1. trigonal palladium silicide (No. 157): r2SCAN-L electronic density of states near the Fermi level (within about 0.4 eV) 0.231 states/eV per atom
2. monoclinic Ge3S4Se2SnTe2 (No. 8): rev-vdW-DF2 (remark: doubtful: the cell and its end members may not have kept one structure) excess enthalpy over a mechanical mixture of Pm Ge2S2SeTe and Pm Sn2S2SeTe 14.60 meV/atom
3. triclinic Al3Ga6InP10 (No. 1): r²SCAN hole effective mass (harmonic mean over directions) 0.268 m0, excess enthalpy over a mechanical mixture of Imm2 In2Ga3P5 and Imm2 Al2Ga3P5 0.633 meV/atom
4. rhombohedral Ga3InSe2Te2 (No. 160), substitutional Cd on the Ga site (next to 1 Ga and 3 Se), 1 out of 12: PBEsol+D3(BJ) computed max. energy gap near EF 0.201 eV, computed E_LUMO − E_HOMO 0.000 eV